Sm on GaP(110) by r2SCAN with HSE06 band edges (remark: this method failed a lab check: a barrier's change between two contacts on one III–V crystal; this method failed a lab check: a barrier's change between two nitrides or other such compounds on Si or Ge; 4f levels left out) => electron barrier 1.04 eV, hole barrier 1.19 eV
La on BAs(001) by r2SCAN with HSE06 band edges (remark: this method failed a lab check: a barrier's change between two contacts on one III–V crystal; this method failed a lab check: a barrier's change between two nitrides or other such compounds on Si or Ge) => electron barrier 1.17 eV, hole barrier 0.592 eV
I41/amd BaCu2O2(100) on P-4m2 AlGaAs2(100) [zincblende (110)], fit 2 by r2SCAN+rVV10 with HSE06 band edges => valence offset (film less substrate) -0.407 eV, conduction offset (film less substrate) 0.427 eV
Ti3AlC4 (space group Pm-3m) by r²SCAN => density 4.52 g/cm³, energy above competing phases 233 meV/atom, cohesive energy 6.56 eV/atom, states at Fermi level 0.35 per eV per atom
InBO3(10-11) on Sr3SiO5(110) by r2SCAN+rVV10 with HSE06 band edges => valence offset (film less substrate) -1.88 eV, conduction offset (film less substrate) -2.73 eV
bilayer with MoS2 on top of ZrSSe by r2SCAN+rVV10 with HSE06 band edges => electron barrier from the lower sheet into the upper 0.773 eV
CoZr on amorphous ZrO2 by r²SCAN (remark: a learned potential made the glass; this method failed a lab check: effective work function on HfO₂) => effective work function 3.69 eV
orthorhombic BaTiO3(100)/SnF3(100) by r2SCAN+rVV10 => shortest distance across 2.01 Å
Re(0001)/SnSe(100) (Pnma) by r2SCAN+rVV10 => shortest distance across 2.54 Å, interface dipole 0.851 eV
ZrFe6Ga6 (space group Immm) by r²SCAN => shear modulus 78 GPa, Young's modulus 196 GPa
Ge(110) with a SrGe overlayer by r2SCAN with HSE06 band edges => electron barrier 0.552 eV, hole barrier 0.101 eV
Fe3Al2Si3(001) on ZnPdF6(12-32) by r2SCAN+rVV10 with HSE06 band edges => valence offset (film less substrate) 2.92 eV, conduction offset (film less substrate) 0.0186 eV